Within r2SCAN+rVV10, polar orthorhombic (Pca21) HfO2 with La on 6.25% of the cation sites and compensating vacancies on 1.56% of the O sites ((001) film at 0% biaxial strain, one quasi-random Hf30La2O63 cell, uniform polarization reversal with the polar and spacer layers swapping roles) (remark: not checked against measurements) is found to have a switching barrier of 53.2 meV per formula unit, an energy of the reversed state relative to the start, with the dopants left in place of 31.8 meV per formula unit and a spontaneous polarization (half the charge switched along c) of 47.5 μC/cm².

Within r2SCAN+rVV10, polar orthorhombic (Pca21) Hf0.75Zr0.25O2 with La on 6.25% of the cation sites and compensating vacancies on 1.56% of the O sites (σ = 0, Hf23Zr7La2O63 SQS (one configuration), homogeneous P reversal through Pbcm, O anions traversing the metal planes) (remark: not checked against measurements) is found to have a switching barrier of 144.7 meV per formula unit, an energy of the reversed state relative to the start, with the dopants left in place of 4.8 meV per formula unit and a spontaneous polarization (half the charge switched along c) of 65.9 μC/cm².

wurtzite-type AlN with magnesium substituted on 8.33% and titanium on 8.33% of the cation sites (-1% biaxially strained (0001) film, disorder represented by a single Al40Mg4Ti4N48 SQS, concerted polarization flip through the flat-layered hexagonal structure) was studied in DFT (LDA) (remark: not checked against measurements), where its switching barrier equals 361.5 meV per formula unit, its energy of the reversed state relative to the start, with the dopants left in place equals 5.6 meV per formula unit and its spontaneous polarization (half the charge switched along c) equals 135.2 μC/cm².

Within r2SCAN+rVV10, wurtzite AlN with Li on 12.5% of the cation sites and P on 12.5% of the cation sites (stress-free, one quasi-random Al36Li6P6N48 cell, uniform polarization reversal through the layered hexagonal structure) (remark: not checked against measurements) is found to have a switching barrier of 150.1 meV per formula unit, an energy of the reversed state relative to the start, with the dopants left in place of -53.1 meV per formula unit and a spontaneous polarization (half the charge switched along c) of 130.8 μC/cm².